Calculated properties

ordered InAl0.5Ga0.5O3 [R3] by MACE-MPA-0 (machine-learned potential) => bulk modulus 168 GPa
AlGaNP [Pm], m/n superlattice, m = 1, n = 1 by MACE-MPA-0 (machine-learned potential) => bulk modulus 99 GPa
In3GaAl2As6 [P-4m2] by MACE-MPA-0 (machine-learned potential) => bulk modulus 61 GPa
ZnCdHg2S2Te2 [P3m1], 1 + 1 superlattice by Stillinger-Weber (force field) => bulk modulus 55 GPa